DFT results

We ran PBEsol ΔSCF on r²SCAN+rVV10 geometries on a surface Cl atom (bonded to 4 Cu; level with the surface's top heavy atom; one of 8 alike) of Cu(100), with half a layer of Cl in fourfold hollows (c(2×2)) and found that its core-level Cl 2p3/2 binding energy (from the Fermi level, calibrated to one measured line) is 198.52 eV.
We ran transition-state theory on optB88-vdW//r²SCAN+rVV10 on the reaction O-H* + Hf(MeCp)2Me2 → O-Hf(MeCp)2Me* + CH4 (Hf(MeCp)2Me2 = dimethylbis(methylcyclopentadienyl)hafnium) at a full inhibitor layer of bis(dimethylamino)dimethylsilane (bound by SiMe2(NMe2)2 + H* → SiC4H12N* + C2H7N; 1.7 per nm²), less one molecule per cell, on amorphous HfO2 with 6.7 OH/nm² (1.19 nm² cell, gas at 10 Pa) (remark: not checked against measurements; one patch of a glass that a learned potential made; with estimated vibrations) and found that its log10 of the net rate per site in s⁻¹, ignoring competing reactions (150 °C) is -0.1, its log10 of the net rate per site in s⁻¹, ignoring competing reactions (250 °C) is 1.6 and its log10 of the net rate per site in s⁻¹, ignoring competing reactions (350 °C) is 1.0.
We ran r²SCAN+rVV10 on a metal-ferroelectric-metal stack of (001)-oriented P4mm BaTiO3 and Au(001) electrodes at zero bias (16 cation planes thick, ending in TiO2 below and BaO above, fcc Au strained to fit the film, abrupt single-domain model, polarized toward the top interface, reached by spontaneous reversal from the opposite polarity, planes counted from the interface that the polarization points away from) (remark: not checked against measurements) and found that its density of states at the Fermi level in cation plane 1 is 0.054 per eV per cation, its density of states at the Fermi level in cation plane 2 is 0.0036 per eV per cation, its density of states at the Fermi level in cation plane 3 is 0.0049 per eV per cation, its density of states at the Fermi level in cation plane 4 is 6.2e-05 per eV per cation, its density of states at the Fermi level in cation plane 5 is 0.00033 per eV per cation and its density of states at the Fermi level in cation plane 6 is 2.2e-06 per eV per cation.
When the dissociative attachment process e + SiBr4 → Br + SiBr3⁻ in the gas phase is calculated with CCSD(T)//ωB97X-D3(BJ) (remark: not checked against measurements), the thermochemical threshold energy at 0 K is 0.62 eV.
We ran PBE0-D3(BJ) on r²SCAN+rVV10 geometries on the reaction Si-Si + NH3 → Si-NH2 + H-Si of one molecule with one Si-Si bond in amorphous H12Si108 (a-Si:H, 10 at.% H) (at one 2.33 Å bond picked as typical, with the attacked Si bonded to 4 Si, and the leaving Si to 4 Si at angles of 98°, 99° and 102° to the bond) (remark: a learned potential made the glass) and found that its computed gap of the cell at Γ (before the molecule comes) is 2.23 eV, its computed gap of the cell at Γ (with the molecule beside it, before it reacts) is 2.23 eV, its computed gap of the cell at Γ (at the transition state) is 1.85 eV and its computed gap of the cell at Γ (in the product) is 2.10 eV.
We ran r2SCAN meta-GGA on substitutional carbon on the nitrogen site paired with substitutional boron on the silicon site in beta-silicon nitride (P63/m, #176) (charge +2, on the N site with 3 Si at 1.73 Å) (remark: such values missed their lab check) and found that its initial-state Si 2p binding-energy shift from the perfect crystal (one atom 2.8 Å from the defect's centre) is 1.90 eV, its initial-state N 1s binding-energy shift from the perfect crystal (one atom 3.2 Å from the defect's centre, the lower in value of 2 sorts there) is 0.83 eV, its initial-state N 1s binding-energy shift from the perfect crystal (one atom 3.2 Å from the defect's centre, the higher in value of 2 sorts there) is 1.69 eV, its initial-state Si 2p binding-energy shift from the perfect crystal (one atom 3.3 Å from the defect's centre) is 0.91 eV, its initial-state Si 2p binding-energy shift from the perfect crystal (one atom 3.5 Å from the defect's centre, the lower in value of 2 sorts there) is 0.74 eV and its initial-state Si 2p binding-energy shift from the perfect crystal (one atom 3.5 Å from the defect's centre, the higher in value of 2 sorts there) is 1.28 eV.
When the electron-induced dipolar dissociation of gaseous GeFCl2 into F⁻ and GeCl2⁺ is calculated with ωB97M-V//ωB97X-D3(BJ) (remark: not checked against measurements), the thermochemical threshold energy at 0 K is 9.90 eV.
When bare Pt(110) following chlorine adsorption, 9.2 × 10¹⁴ cm⁻² Cl added (0.87 nm² cell) is calculated with r²SCAN+rVV10 (remark: from a provisional projection; its electronic state is in doubt; r2SCAN+rVV10's magnetism here may be an artefact), the mean ICOHP of the intact back bonds to Pt before the modification (surface Pt bonded to 1 Cl of the added atoms) is -1.25 eV and the mean ICOHP of the intact back bonds to Pt after the modification (surface Pt bonded to 1 Cl of the added atoms) is -1.15 eV.
When an O atom (bonded to 2 In and 1 Ga; 3.40 Å from the defect) at an O vacancy (charge 0; the missing O was bonded to 2 In and 1 Zn; nearest metals Zn at 1.6 Å, In at 1.9 Å, In at 2.5 Å, Ga at 3.0 Å and Ga at 3.5 Å) in a-InGaZnO4 (low density, 4.75 g/cc) is calculated with r2SCAN meta-GGA (remark: not checked against measurements; a learned potential made the glass; with the core hole its sign may differ), the initial-state O 1s binding-energy shift (relative to its element's mean in the defect-free film) is -0.14 eV and the initial-state O 1s binding-energy shift (relative to the same atom without the defect) is 0.20 eV.
We ran r²SCAN+rVV10 on the ligand transfer F* + Hhfac → hfac* + HF, which hands hfac to a top Mg atom (originally bonded to 5 F) on MgF2(110) (1.58 nm² cell) (remark: the saddle covers only part of the step) and found that its Bader charge of the reacting F atom at the transition state is -0.86 e and its Bader charge of the reacting H atom at the transition state is 0.69 e.
When a lithium interstitial in indium(III) arsenide (InAs) (charge +1, no free-carrier scattering) is calculated with HSE06 (partly with r²SCAN force constants) + T-matrix and Boltzmann transport (remark: the same calculation in r2SCAN missed its lab check on dopants that give free carriers; the defect's scattering is probably a little low), the threshold defect concentration (lowering the lattice thermal conductivity at 300 K by 10%) is 4.9e+19 cm⁻³ and the threshold defect concentration (lowering the lattice thermal conductivity at 300 K by 50%) is 1e+21 cm⁻³.
We ran LAK on r²SCAN geometries on an O atom (bonded to 4 In; 3.84 Å from the defect) at an O vacancy (charge +2; the missing O was bonded to 4 In; nearest metals In at 2.3 Å, In at 2.5 Å, In at 2.6 Å, In at 2.7 Å and Zn at 3.2 Å) in amorphous In-Zn oxide (In:Zn = 5:1) (remark: such values missed their lab check; a learned potential made the glass) and found that its quadrupole coupling C_Q of ¹⁷O is -2.99 MHz.
When a 4-layer stack of H-MoTe2 in AbA BcB AbA BcB stacking (sites lettered from the bottom, anions in capitals) is calculated with optB86b-vdW (remark: not checked against measurements), the mean electrostatic potential at layer 2's atoms minus layer 1's (from the bottom) is -42.5 mV, the mean electrostatic potential at layer 3's atoms minus layer 2's (from the bottom) is 49.7 mV and the mean electrostatic potential at layer 4's atoms minus layer 3's (from the bottom) is -60.7 mV.
When a substitutional rhenium dopant in silicon (Si) (charge +1, spin 1, about Td symmetry, nucleus: Re with 4 Si at 2.41 Å, part of the defect and with the most spin) is calculated with DD-PBE0 on HSE06 geometries, the net spin on the atom (in its Voronoi cell) is 1.480 electrons.
We ran scalar-relativistic r²SCAN on the isolated neutral Ge–Lu diatomic system (lowest electronic state found, spin-unrestricted) and found that its net number of unpaired spins (0.35 Å apart) is 3, its net number of unpaired spins (0.4 Å apart) is 1, its net number of unpaired spins (0.45 Å apart) is 1, its net number of unpaired spins (0.5 Å apart) is 1, its net number of unpaired spins (0.6 Å apart) is 3 and its net number of unpaired spins (0.7 Å apart) is 3.
When polar orthorhombic (Pca21) ZrO2 with La on 12.5% of the cation sites and Ta on 12.5% of the cation sites (stress-free, one quasi-random Zr24La4Ta4O64 cell) is calculated with DFT-LDA (remark: not checked against measurements), the mean optical permittivity is 5.53.